First-principles data

| crystal | symmetry | case | theory | remark | transverse acoustic velocity v_T in polycrystalline form [km s⁻¹] | θ_D from the mean sound velocity [K] | measured |
|---|---|---|---|---|---|---|---|
| In5AlP6 | P-4m2 | - | PBEsol | - | 2.769 | 316.7 | - |
| ordered Hf0.5Zr0.5N | P4/mmm | P4/mmm configuration, 22% heteroatomic pairs | PET-OMat-S (machine-learned potential) | - | 3.557 | 516.5 | - |
| CuAu-I ordered In0.5Ga0.5As | - | - | PET-OMAD-S (machine-learned potential) | - | 2.298 | 259.4 | - |
| C2HfTa | P2/m | P2/m-ordered | PET-MAD-S 1.6 (machine-learned potential) | - | 3.373 | 489.9 | - |
| ordered Mg0.25Cd0.25Zn0.5O | C2 | C2-ordered | MACE-MPA-0 (machine-learned potential) | - | 2.342 | 326.1 | - |
| YSb | P63/mmc | - | r2SCAN | - | 2.647 | 278.7 | - |
| ordered HgS0.5Se0.25Te0.25 | P1 | P1 configuration, 58% heteroatomic pairs | Stillinger-Weber (force field) | - | 1.559 | 172.1 | - |
| AlIn2N3 | Immm | - | r2SCAN | - | 4.122 | 607.9 | - |
| AlCuTi | P3m1 | - | PBE | doubtful | 2.819 | 381.6 | - |
| carbon | Ia-3 | - | Tersoff (force field) | - | 9.872 | 1833 | C (diamond): Debye temperature 2230 K (low temperature limit); C (diamond, Fd-3m): transverse speed of sound 12.8 km/s |
| In4P3As | Cm | - | PBEsol | - | 2.482 | 278.2 | - |
| bcc tungsten | - | - | PBEsol | doubtful | 2.836 | 376.2 | transverse speed of sound 2.89 km/s (ultrasonic), Debye temperature 310 K (bcc, 298 K) |